Computed values

## orthorhombic Ni4Rh2WNb in Cmmm, orthorhombic
DFT (LDA) results
remark: doubtful: it includes the strain energy of another functional's geometry
WRhNi2–NbRhNi2 mixing energy (P4/mmm endmembers as reference): 6.073 meV/atom